ordered Hg0.25Cd0.75Te (No. 121) / HSE06 with spin-orbit coupling / theoretical bandgap: 0.85 eV [experimental value: Hg0.25Cd0.75Te (alloy, F-43m): optical gap = 1.15 eV (film, electrodeposited as x = 0.72, annealed at 300 C with Hg loss, optical absorption)]
Al2 Ir1 Pd2 Tl1 (No. 129) / r2SCAN meta-GGA / formation energy from the elements: -0.69 eV atom⁻¹
K2 Se3 Y2 (No. 166) / r2SCAN+rVV10 / incompressibility: 26 GPa
Ni1 Pt2 (No. 62) / r2SCAN meta-GGA / formation energy from the elements: -0.10 eV atom⁻¹
Ag1 In2 Li1 Se4 (No. 10), neutral missing In atom / r2SCAN+rVV10 / change in net magnetic moment per vacancy: 0.00 Bohr magnetons
La2 Rh1 (No. 62) / r2SCAN meta-GGA / shear modulus of elasticity: 15 GPa / modulus of elasticity: 42 GPa
Ga1 N4 P1 Zn2 (No. 82), substitutional Cu on the Ga site / the study of a defect (r2SCAN, against HSE06's band edges) / energy of formation of the defect with the Fermi energy at the gap centre, in the growth limit that favours it: 3.51 eV
La4 Li1 Te5 (No. 79) / r2SCAN+rVV10 / total magnetic moment per atom: 0.00 μB/atom